DFT results

Calculations on C$_{8}$Si$_{5}$Ti$_{3}$ [P3m1] (-1% biaxial strain in the (11-20) plane) with TASK yield a calculated lowest direct band-gap energy E$_{dir}$ of 1.280 eV.

Calculations on Ag$_{2}$AlGaSe$_{4}$ [I-4] (+1.6% biaxial strain in the (001) plane) with HSE06@PBE yield a calculated lowest direct band-gap energy E$_{dir}$ of 1.757 eV.

Calculations on BrCoTe [P3m1] (on the lattice of RhTeBr) with HSE06 yield a calculated lowest direct band-gap energy E$_{dir}$ of 1.978 eV.

With M11, we obtain for Cd$_{3}$Mg$_{3}$S$_{2}$Se$_{4}$ [P3m1] a calculated lowest direct band-gap energy E$_{dir}$ of 6.776 eV.

Calculations on ZrHfSnSe6 [P3m1] (on the lattice of ZrTiSnSe6) with HSE12 yield a calculated lowest direct band-gap energy E$_{dir}$ of 1.741 eV.

Calculations on In$_{2}$N$_{5}$Sc$_{3}$ [Immm] (+1.5% biaxial strain in the (100) plane) with HSEsol yield a calculated lowest direct band-gap energy E$_{dir}$ of 1.955 eV.

With r²SCAN+D3(BJ), we obtain for C$_{4}$H$_{6}$O$_{2}$Se$_{2}$ [P-1] (on the lattice of C4H6O2S2) a calculated lowest direct band-gap energy E$_{dir}$ of 1.961 eV.

Calculations on HfO$_{5}$PbSi [C2/c] with SCAN+rVV10 yield a calculated lowest direct band-gap energy E$_{dir}$ of 3.910 eV.

Calculations on W2MoSe6 [P-6m2] (-1.5% biaxial strain in the (0001) plane) with HSE06+D3 yield a calculated lowest direct band-gap energy E$_{dir}$ of 1.993 eV, a hole eff. mass (directional harmonic avg.) of 0.573 m_0, a strain energy of 7.426 meV per atom and a direction-averaged in-plane stress σ$_{ip}$ (positive for tension) of -3.816 GPa.

With HSE06, we obtain for CsCl-type BaSe a calculated lowest direct band-gap energy E$_{dir}$ of 2.309 eV and a hole eff. mass (directional harmonic avg.) of 0.374 m_0. Experiment gives BaSe (phase not stated) a smallest direct gap of 3.66 eV (2 K, at X).

With HSE12s, we obtain for AgCd$_{2}$Cu$_{3}$Se$_{4}$Si$_{2}$Te$_{4}$ [C2] (on the lattice of Cu3AgCd2Si2S4Te4) a calculated lowest direct band-gap energy E$_{dir}$ of 1.302 eV.

Calculations on Ag$_{2}$Al$_{2}$S$_{3}$Te [C2] (+0.8% uniaxial strain along [001]) with r2SCAN yield a calculated lowest direct band-gap energy E$_{dir}$ of 2.102 eV.

With r²SCAN0, we obtain for CH7N7O4 [Pc] (+3.6% biaxial strain in the (001) plane) a calculated lowest direct band-gap energy E$_{dir}$ of 4.979 eV.

With r²SCANh, we obtain for C$_{6}$H$_{6}$ClN [P2$_{1}$/m] a calculated lowest direct band-gap energy E$_{dir}$ of 4.741 eV.

With rVV10, we obtain for C$_{3}$H$_{6}$N$_{6}$O$_{5}$ [P2$_{1}$/c] a calculated lowest direct band-gap energy E$_{dir}$ of 1.881 eV.

Calculations on C$_{24}$H$_{12}$F$_{6}$ [P-1] with LDA yield a calculated lowest direct band-gap energy E$_{dir}$ of 1.692 eV.